DFT results

[PET-OMat-S (machine-learned potential)] Ti5Ru3Ga2 in #156: elastic stiffness constant C44 = 9.61 GPa, isotropic Poisson ratio (VRH) = 0.399
[PET-MAD-S 1.6 (machine-learned potential)] CdGa4Sb4Se in #160: elastic stiffness constant C44 = 22.79 GPa, isotropic Poisson ratio (VRH) = 0.271, aggregate compressional wave velocity V_P = 3.873 km/s, transverse sound velocity v_t of the polycrystalline aggregate = 2.171 km/s, Debye temperature (elastic) = 234.3 K
[MACE-MPA-0 (machine-learned potential)] Hf4AuCdC2 in #187: elastic stiffness constant C44 = 51.00 GPa, isotropic Poisson ratio (VRH) = 0.286, aggregate compressional wave velocity V_P = 3.981 km/s, transverse sound velocity v_t of the polycrystalline aggregate = 2.178 km/s, Debye temperature (elastic) = 280.8 K
[DFT-r2SCAN] NiAgAs in #216: elastic stiffness constant C44 = 2.66 GPa, isotropic Poisson ratio (VRH) = 0.471, aggregate compressional wave velocity V_P = 3.969 km/s, transverse sound velocity v_t of the polycrystalline aggregate = 0.927 km/s, Debye temperature (elastic) = 124.3 K
[EAM (force field)] NiAg8 in #139: elastic stiffness constant C44 = 53.03 GPa, isotropic Poisson ratio (VRH) = 0.358, aggregate compressional wave velocity V_P = 3.926 km/s, transverse sound velocity v_t of the polycrystalline aggregate = 1.848 km/s, Debye temperature (elastic) = 243.0 K
[PET-OMat-S (machine-learned potential)] ZnCd3STe3 in #156: elastic stiffness constant C44 = 13.06 GPa, isotropic Poisson ratio (VRH) = 0.426
[PET-MAD-S 1.6 (machine-learned potential)] MgCd2WN4 in #121: elastic stiffness constant C44 = 59.00 GPa, isotropic Poisson ratio (VRH) = 0.325, aggregate compressional wave velocity V_P = 5.124 km/s, transverse sound velocity v_t of the polycrystalline aggregate = 2.608 km/s, Debye temperature (elastic) = 356.8 K
[MACE-MPA-0 (machine-learned potential)] ordered CuS0.5Te0.5 in #122: elastic stiffness constant C44 = 16.90 GPa, isotropic Poisson ratio (VRH) = 0.420, aggregate compressional wave velocity V_P = 3.619 km/s, transverse sound velocity v_t of the polycrystalline aggregate = 1.347 km/s, Debye temperature (elastic) = 163.9 K
[DFT-r2SCAN] UNiGa in #189 (remark: doubtful): elastic stiffness constant C44 = 60.76 GPa, isotropic Poisson ratio (VRH) = 0.342, aggregate compressional wave velocity V_P = 3.732 km/s, transverse sound velocity v_t of the polycrystalline aggregate = 1.827 km/s, Debye temperature (elastic) = 236.3 K; vs experiment: Debye temperature = 290 K (single crystal, calorimetric, specific heat)
[Stillinger-Weber (force field)] Cd6S5Se in R3m: elastic stiffness constant C44 = 36.97 GPa, isotropic Poisson ratio (VRH) = 0.229, aggregate compressional wave velocity V_P = 4.745 km/s, transverse sound velocity v_t of the polycrystalline aggregate = 2.815 km/s, Debye temperature (elastic) = 316.1 K
[PET-OMat-S+D3(BJ) (machine-learned potential)] Cd3Hg3SSe5 in #156: elastic stiffness constant C44 = 11.83 GPa, isotropic Poisson ratio (VRH) = 0.374, aggregate compressional wave velocity V_P = 3.189 km/s, transverse sound velocity v_t of the polycrystalline aggregate = 1.430 km/s, Debye temperature (elastic) = 157.1 K
[MACE-MPA-0 (machine-learned potential)] Pr2SeH4 in #166: elastic stiffness constant C44 = 34.82 GPa, isotropic Poisson ratio (VRH) = 0.233, aggregate compressional wave velocity V_P = 4.843 km/s, transverse sound velocity v_t of the polycrystalline aggregate = 2.856 km/s, Debye temperature (elastic) = 384.4 K